First-principles data

Task: estimate the r2SCAN and HSE06 result for orthorhombic Cu$_2$VO$_5$ (Pnnm) (remark: has imaginary modes).
Answer: high-frequency dielectric constant ε$_∞$ 5.99, refractive index 2.45, optical birefringence 0.572, normal-incidence reflectance below the band gap 0.176, electronic contribution to the polarizability 15.5 Å³ per formula unit and highest polar LO phonon frequency 922 1/cm

Q: What does DFT (r2SCAN) give for Y2RuIrIn (Imm2)?
A: The Tc with μ* = 0.10 is 1.0 K and the Tc with μ* = 0.16 is 0.23 K.

Task: estimate the DFT (r2SCAN) result for orthorhombic BaSm$_2$O$_4$ (Pnma).
Answer: mean on-site interatomic force constant (IFC) for Ba 107 N/m, mean on-site interatomic force constant (IFC) for Sm 217 N/m and mean on-site interatomic force constant (IFC) for O 123 N/m

Q: What does DFT (r2SCAN) give for monoclinic K$_3$GaO$_3$ (C2/m)?
A: The Δa/a (%) per 1% ΔV/V is 0.15, the percentage b-axis strain at 1% volumetric strain is 0.46 and the per cent change in c-axis length for a unit-cell volume change of 1 per cent is 0.39.